Computed values

Si2Cl6/Pt(111), clean surface, molecular adsorption, coverage 0.94 nm⁻² | r2SCAN+rVV10 (remark: at best metastable, as a reacted form is lower in r2SCAN+rVV10) | closest nonbonded contact between adsorbate Cl and surface Pt 3.12 Å | largest change in Si-Si bond length on adsorption 0.037 Å | largest change in Si–Cl bond distance upon adsorption 0.007 Å